Crystal; Case; Method; Remark; Result
a free-standing (110) film of 8 cation layers cut from monoclinic (P21/c) HfO2; with 1 × (O added as a peroxide) on each face per 38 Å² cell; r²SCAN on r²SCAN+rVV10 geometries; not checked against measurements; "surface energy γ (mean of both faces, relative to the crystal and free O2 at 0 K) 1.7 J/m2; relative energy ΔE taking the bulk m-phase (P21/c) and isolated O₂ at 0 K as zero 514.0 meV per cation; energy to add oxygen from O₂ to the adsorbate-free film as peroxide, per added atom (negative if downhill) 0.182 eV; absolute value of the vacuum-level discontinuity across the film 0.00 eV"
a free-standing (011) film of 8 cation layers cut from polar orthorhombic (Pca21) Hf0.5Zr0.5O2; polar axis c, Hf and Zr in alternate planes, at +1.5% biaxial strain, with 1 × (OH⁻ added on the positive face and H⁺ added on the negative face) per 39 Å² cell; r²SCAN on r²SCAN+rVV10 geometries; not checked against measurements; "surface energy γ (mean of both faces, relative to the equally strained crystal and free H2O at 0 K) 1.2 J/m2; energy relative to the bulk monoclinic (P21/c) phase without strain and free H2O at 0 K 430.2 meV per cation; energy of the bulk counterpart under the same strain above the strain-free bulk P21/c phase 65.7 meV per cation"
isolated slab with 4 metal-atom layers built from bulk P21/c ZrO₂ in the (011) orientation; bare; one-shot HSE06 on r²SCAN+rVV10 orbitals and geometries; not checked against measurements; "surface energy γ (mean of both faces) 1.4 J/m2; energy with respect to the bulk monoclinic (P21/c) phase 840.3 meV per cation"